According to a mean-field microkinetic model on rev-vdW-DF2 (worse than guessing on published processes), thermal ALD of Rh on Rh(111) using Rh(Me-amd)(CO)2 and H2O2 (doses: 10 Pa for 2 s then 100 Pa for 10 s, with 5 s purges, Me-amd: N,N'-dimethylacetamidinate) (remark: this model missed its lab check; depends on steps whose barriers are unknown; the model has no sink for the precursor's carbon, so any that stays limits growth; rests on which adsorbates are assumed to crowd each other; the precursor may go on decomposing, so the real window may end far lower; the film may be impure) has a minimum ALD-window substrate temperature (50–400 °C scanned) of 200 °C.